Calculations on the (1 1 0) surface plane of ordered Sc$_{0.5}$In$_{0.5}$N (space group P4/mmm, tetragonal) (4.5 Å thin film) with GGA-PBEsol yield a mean distance to the nearest neighbour of 2.180 Å, a distance between the film's outermost nuclei of 2.380 Å and a shortest distance between two atoms of 2.085 Å. With GGA-PBEsol, we obtain for the (11-20) surface plane of CdSnSbBi (space group R3m, rhombohedral) (4.7 Å thin film) a mean distance to the nearest neighbour of 2.774 Å, a distance between the film's outermost nuclei of 3.312 Å and a shortest distance between two atoms of 2.750 Å. With r²SCAN, we obtain for the (11-20) surface plane of RuCuAl$_4$ (space group R-3m, rhombohedral) (6.1 Å thin film) a mean distance to the nearest neighbour of 2.455 Å, a distance between the film's outermost nuclei of 4.276 Å and a shortest distance between two atoms of 2.427 Å. Calculations on the (11-20) surface plane of alumina (space group R3m, rhombohedral) (4.5 Å thin film) with r²SCAN yield a mean distance to the nearest neighbour of 1.763 Å, a distance between the film's outermost nuclei of 4.155 Å and a shortest distance between two atoms of 1.710 Å.